Calculated properties

compound  space group  case  method  energy relative to the unstrained structure [meV/atom]  average in-plane stress (tensile positive) [GPa]
orthorhombic N5NbTi2Zr2  Immm  +1.5% biaxial strain in the (100) plane  MACE-MPA-0 (machine-learned potential)  6.346  6.063